First-principles data

[r²SCAN+rVV10] C32H22O2 (P21/c), at 2 GPa: hole eff. mass (directional harmonic avg.) = 0.669 m0
[r²SCAN+D3(BJ)] As2SSe2 (R-3m), at 2 GPa: dilatation ΔV/V = -4.359 %
[r²SCAN] SiO2 (P6_322), [0001] axis strained uniaxially by -1.6%: hole eff. mass (directional harmonic avg.) = 1.645 m0, E(ε) − E(0) = 2.975 meV atom⁻¹, σ (uniaxial, tension positive) = -3.666 GPa
[GW (G0W0 from r²SCAN)] MgSbTe2Cl (C2/m): calculated smallest direct gap = 2.154 eV